[r²SCAN on HSE06 geometries] h-BN in P63/mmc, Be on B's site next to C on N's site, at the measured lattice, charge 0, spin 1, about C2v symmetry, nucleus: B with 3 N at 1.44 to 1.45 Å, 3.74 Å from the atom with the most spin, mean of 2 alike (remark: the ground state is unsure; in a test radical the isotropic part was over 25% off the all-electron value): ¹¹B isotropic HFCC = 3.58 MHz, axial part b of the boron-11 hyperfine tensor (where A∥ = a + 2b) = 1.05 MHz